Computed values

Q: What does r2SCAN give for Sr2Rh5B4 [Fmmm, No. 69]?
A: The density is 7.76 g/cm³, the energy above competing phases is 1 meV/atom, the cohesive energy is 5.69 eV/atom and the states at Fermi level is 0.41 per eV per atom.

Task: estimate the HSE06 result for Hg4Te3Se [P-43m].
Answer: computed band gap 0.00 eV